First-principles data

According to HSE06, In incorporated on the Sn sublattice in rutile SnO<sub>2</sub> (charge 0, spin 1/2, about Cs symmetry, nucleus: Sn with 6 O at 2.04 to 2.07 Å, 4.74 Å from the atom with the most spin) (remark: the isotropic part lacks core polarization) has an isotropic component of the tin-119 hyperfine tensor of 11.7 MHz and a ¹¹⁹Sn dipolar hyperfine coupling T (A∥ = a<sub>iso</sub> + 2T) of 0.34 MHz.